First-principles data

| Compound | System | Theory | Remark | Oxygen-17 quadrupolar coupling C_Q [MHz] | η_Q |
|---|---|---|---|---|---|
| amorphous-phase InGaZnO4 | O atom (bonded to 2 Ga and 2 Zn; 3.41 Å from the defect) at an O vacancy (charge 0; the missing O was bonded to 2 Ga and 1 Zn; nearest metals Ga at 1.3 Å, Zn at 1.9 Å, Ga at 2.5 Å, Ga at 3.1 Å and Zn at 3.4 Å) | r2SCAN | such values missed their lab check; a learned potential made the glass | 3.16 | 0.38 |